Within DFT (LDA), GeSSe (space group C2/m) (remark: without LO-TO splitting) is found to have a highest-frequency Γ mode without LO–TO splitting of 348 cm⁻¹.

ordered Cd0.5Hg0.5Se (space group P3m1) (biaxially strained by +1% in the (0001) plane, cell otherwise fixed) was studied in DFT-PBEsol, where its computed bandgap energy equals 0.00 eV.

Within DFT (LDA), TiVW2N2 (space group C2221) is found to have a mean atomic volume of 11.2 Å³/atom.

BaHfPCl (space group R3m) was studied in DFT-PBE, where its DOS near EF (about ±0.2 eV) equals 0.338 states/eV per atom and its average electron speed at the Fermi level equals 3.076 10⁵ m/s.